Calculated properties

When one Mo atom on free-standing pristine monolayer h-BN, at 4% biaxial tension (where it lands, in a periodic sheet of 72 atoms) is calculated with r2SCAN+rVV10, the highest filled level relative to the vacuum (on the atom's side) is -4.26 eV and the lowest empty level relative to the vacuum (on the atom's side) is -1.53 eV.